DFT results

Within ωB97M-V//r²SCAN+rVV10, an inhibitor layer of octylphosphonic acid (bound by OctPO3H2 → OctPO3H2*) on amorphous Al$_{2}$O$_{3}$ surface with an OH density of 7.2 nm⁻² (1.11 nm² cell) (remark: r2SCAN+rVV10 missed its lab check on layers' densities and losses; one patch of a glass that a learned potential made; some protons have moved; the slab has a lower form) is found to have a saturation coverage (until sites run out or further molecules gain over 0.8 eV less than the first) of 4.5 molecules per nm².

Within r²SCAN+rVV10, an inhibitor layer of acetone (bound by acetone → C3H5O* + ½ H2) on bare Cu(111) (1.48 nm² cell) (remark: this method missed its lab check on layers' densities and losses; the full layer is unfavourable at 200 °C and 100 Pa) is found to have a saturation coverage (until sites run out or further molecules gain over 0.5 eV less than the first) of 4.7 molecules per nm².